First-principles data

formula & system & method & remark & ground-state q_Bader(Cl) [e] & Bader charge of Cl with the core hole (hole charge included) [e] & adsorbate Bader electron gain in the core-hole state (overstates charge transfer) & spread of the Cl 2p3/2 initial-state shifts across like atoms (highest minus lowest) [eV] \\
\hline
α-cristobalite SiO2(101) with 4.9 single silanols per nm² & Cl atom (in C2H5Cl3W; bonded to W; accepting an H bond from O; one of 3 alike) of the adsorbed product of the step O-WCl4* + BEt3 → O-WEtCl3* + BEt2Cl (earlier: WCl5 binds at O-H and loses Cl as HCl), coverage 0.61 per nm² & r2SCAN on r2SCAN+rVV10 geometries & the product may have lower forms & -0.55 & 0.08 & 0.16 & 0.46 \\